KAuC2 (P4/mmm); optB88-vdW (remark: doubtful: it includes the strain energy of another functional's geometry); energy of formation: 0.1 eV per atom
CoNiCu2 (P-6m2); r2SCAN meta-GGA; net moment: 0.5 μB per atom
Mg4LaIr2(100) surface (P42/mnm), 4.2 Å thick film; vdW-DF-C09 (remark: doubtful); work function: 3.0 eV
Ca3HfTi2Ir3Ga3 (Imm2); PET-OMat-S+D3(BJ) (machine-learned potential); energy of formation: -0.5 eV per atom
CaCo2P2, thin (100)-oriented layer, ~8 Å thick, indexed on the ordered crystal's axes, outermost Ca replaced by Ba; DFT (PBEsol); mean distance to the nearest neighbour: 2.328 Å; height between the outermost atoms: 6.899 Å; distance from a replaced site to the nearest atom of the rest of the film: 3.147 Å
Zr3Ni2Si4 (C2/m), neutral Zr vacancy (12-fold site), 27-atom cell; AM05; density of states within about 0.4 eV of the Fermi level: 0.503 states/eV per atom
Ga4AlAs5 (Cm); MACE-MPA-0 (machine-learned potential); bulk modulus: 68 GPa
HfPt2Si2 (I4/mmm); vdW-DF-C09; computed band gap: 0.0 eV
Zn4S3Te (R3m), neutral Zn vacancy (site 4 of 4), 32-atom cell; DFT (PBEsol) (remark: doubtful); net spin moment of the cell: 0.220 μB; largest spin moment on one atom: 0.056 μB
KHS(11-20) surface (R3m), 7.4 Å thick film; r²SCAN+rVV10; electron affinity: 1.4 eV
WPd2Ag(110) surface (P4/mmm), 3.9 Å thick film; SevenNet-l3i5 (machine-learned potential); surface energy: 1.4 J/m²
UCoSn (P-62m); r2SCAN meta-GGA (remark: doubtful: it includes the strain energy of another functional's geometry); energy of formation: -0.2 eV per atom
Cu3AsSe4 (P-43m), substitutional Sb impurity at the As site (Sb_As), site fraction 1/8; r2SCAN meta-GGA; substitution energy: -0.3 eV
Ta2NbRu (Fm-3m), neutral missing Ta atom (v_Ta), relative to the pure elements, supercell of 32 atoms; DFT (PBEsol); defect formation energy: 4.1 eV
SbTe (P-3m1), substitutional Ta impurity at the Sb site (Ta_Sb) (site 1 of 3), site fraction 1/18; rev-vdW-DF2; substitution energy: 0.8 eV
VCo3(111) surface (Pm-3m), 8.0 Å thick film; MEAM (force field); surface energy: 2.1 J/m²
Mg2Pt9Sb (P4/mmm), substitutional Cd impurity at the Mg site (Cd_Mg), site fraction 1/8; HSE06 hybrid DFT; substitution energy: 1.7 eV
MgCuP (P63mc), (10-10) surface, 3.4 Å film; DFT-LDA (remark: doubtful: it includes the strain energy of another functional's geometry); surface energy: 1.3 J/m²
La2Cu4AlSn3 (P-4m2), neutral Cu vacancy (site 2 of 3), 30-atom cell; r²SCAN+SOC; density of states within about 0.4 eV of the Fermi level: 0.406 states/eV per atom
ZnC4H2O4 (C2/c), substitutional P impurity at the C site (P_C) (next to 1 H), site fraction 1/16; r2SCAN meta-GGA; net spin moment of the cell: 1 μB; largest spin moment on one atom: 0.333 μB
V5S4 (I4/m), substitutional Ru impurity at the vanadium site (Ru_V) (7-fold site), x_Ru = 20%; optB88-vdW; density of states within about 0.4 eV of the Fermi level: 0.706 states/eV per atom
Ga5P4Sb (Cm), neutral Ga self-interstitial (Ga_i), relative to the pure elements, supercell of 30 atoms; DFT (PBEsol); defect formation energy: 2.9 eV
Sc3IrGa5 (P-62m); PET-MAD-S 1.6 (machine-learned potential); bulk modulus: 97 GPa
WHfTiS6 (P312); HSE06 hybrid DFT; net moment: 0.2 μB per atom
CaV2O5 (P21/m); r2SCAN meta-GGA; largest spin moment on one atom: 0.768 μB
Pd2Au2Bi (P4/mbm); r2SCAN meta-GGA; energy of formation: -0.1 eV per atom
Ba4PtAg2 (P-1), neutral Ag antisite on the Pt site (Ag_Pt), relative to the pure elements, supercell of 35 atoms; MACE-MPA-0 (machine-learned potential); defect formation energy: 1.4 eV
MgNi2In4(10-11) surface (R-3m), 11.1 Å thick film; HSE06 hybrid DFT; density of states within about 0.2 eV of the Fermi level: 0.430 states/eV per atom
SrAl4O7 (C2/c), substitutional Te impurity at the Al site (Te_Al) (site 1 of 2), site fraction 1/8; DFT-LDA (remark: doubtful); computed widest gap near the Fermi level: 1.714 eV [observed: SrAl4O7 (C2/c): optical gap 5.11 eV (powder, doped with 15% Dy3+, combustion synthesis, UV absorption)]
HfSe (I41md), substitutional P impurity at the Se site (P_Se), site fraction 1/18; SCAN+rVV10 (remark: doubtful: it includes the strain energy of another functional's geometry); substitution energy: -0.3 eV
Ir8Rh(100) surface (I4/mmm), 16.2 Å thick film; HISS; computed band gap: 0.0 eV
Mo2S3Se (R3m), As substituting for Se (site 1 of 2), 1 in 6; r²SCAN+D3(BJ); lattice constant a: 3.209 Å; lattice constant c: 73.88 Å; mean distance from the doped site to its 3 nearest neighbours: 2.527 Å; change in volume per atom: -0.847 %